{"formula": "Sr2MgZn6 intermetallic", "sg": "P-3m1", "xc": "DFT-r2SCAN", "mean Bader charge on strontium atoms [e]": 1.29, "mean Bader charge on magnesium atoms [e]": 1.16, "mean Bader charge on zinc atoms [e]": -0.62}